DFT results

Calculations on the reaction HI(g) → I(surface) + 1/2 H2(g) on bare Ir(111) following iodine adsorption, 7.9 × 10¹⁴ cm⁻² I added (in-plane supercell area: 0.76 nm2) with r2SCAN+rVV10 (remark: this method missed its lab check) yield an average reaction energy from zero to this coverage of -1.45 eV. With r2SCAN+rVV10, we obtain for the reaction N-H* + Ru(EtCp)(NC4H4) → N-Ru(EtCp)* + pyrrole (Ru(EtCp)(NC4H4) = (ethylcyclopentadienyl)(pyrrolyl)ruthenium) on AlN(0001) with 3/4 ML NH<sub>2</sub> and 1/4 ML NH<sub>3</sub> on the top-layer Al atoms (1.00 nm² periodic slab model) (remark: not checked against measurements; other bonds change too; the polar slab has an unscreened field) a reaction energy to the adsorbed products, relative to the separated reactants of 0.82 eV, a reaction energy including product desorption, relative to the separated reactants of 1.40 eV and a byproduct desorption energy, E<sub>des</sub> of 0.58 eV. Calculations on the reaction Ru(EtCp)(dmpd) → C14H19Ru* + H* (by C-H scission; Ru(EtCp)(dmpd) = (2,4-dimethylpentadienyl)(ethylcyclopentadienyl)ruthenium) on Cu<sub>2</sub>O(100) with a bridging OH density of 5.6 nm⁻², as a model of the native oxide on Cu (lateral cell area 1.43 nm², under 10 Pa of gas) with transition-state theory on HSE06-D3(BJ)//r2SCAN+rVV10 (remark: r2SCAN+rVV10 missed its lab check on sticking probabilities; crowded by its periodic images; with estimated vibrations) yield a log10(k/s⁻¹) from the adsorbed state at 250 °C of -3.2. With LAK + Landauer transport, we obtain for Ti at the (10-13)[1-210] symmetric tilt boundary in hexagonal close-packed Ru (substitutional (Ru replaced), solute loading 1.5 atoms per nm²) (remark: the same calculation in r2SCAN missed its lab check on pure metals' clean boundaries; may not be converged) a solute contribution to the specific grain boundary resistance of 0.076 fΩ m², an areal resistance of 0.394 fΩ m², a mean electron reflection probability of 41.1 % and a Landauer–Büttiker conductance per unit area of 1.043 ×10¹⁵ S/m². Calculations on the reaction InCl(g) → InCl* (adsorption of a growth species) on bare GaP(110) (computational cell spanning 1.25 nm^2) with r2SCAN+rVV10 yield a shortest bond from the adsorbed In to the surface's Ga of 2.71 Å and a shortest bond from the adsorbed In to the surface's P of 2.95 Å. With r2SCAN on HSE06 geometries, we obtain for a silicon-on-hafnium antisite (Si<sub>Hf</sub>) in zircon-type hafnium orthosilicate (charge -1, spin 1/2, about C1 symmetry, nucleus: Si with 3 O at 1.74 to 1.78 Å, part of the defect and with the most spin) a Voronoi atomic spin population ρ of 0.625 electrons. Calculations on one NH3 molecule in a-Si:H with 10 at.% H (H<sub>12</sub>Si<sub>108</sub> model) (guest at the saddle point, in the migration bottleneck of one glass model, centred 1.01 Å from the nearest atom before gas insertion, tightest contact N to Si 1.89 Å) with r2SCAN+rVV10 (remark: a learned potential made the glass; bonds of the glass change; for the intact gas, which may also react with the glass; the gas only turns or shifts at the saddle; the barrier is only a lower bound for its path; a lower path may be missing; the top is approximate, as no saddle converged) yield a harmonic vibrational frequency of the guest's highest mode with the glass atoms frozen of 3360 cm⁻¹, a 2nd highest guest harmonic frequency in the frozen-host approximation of 3270 cm⁻¹, a 3rd highest harmonic normal-mode frequency of the gas species with the glass network fixed of 3030 cm⁻¹, a 4th highest guest harmonic frequency in the frozen-host approximation of 1550 cm⁻¹, a 5th highest guest harmonic frequency in the frozen-host approximation of 1520 cm⁻¹ and a 6th highest guest harmonic frequency in the frozen-host approximation of 1320 cm⁻¹. Calculations on the dissociation of adsorbed MoOBr into adsorbed MoO and Br on Mo(110) with RPBE//rev-vdW-DF2 (remark: this method puts whole depositions too far uphill) yield a reaction energy at infinite separation of the adsorbed species of 0.20 eV.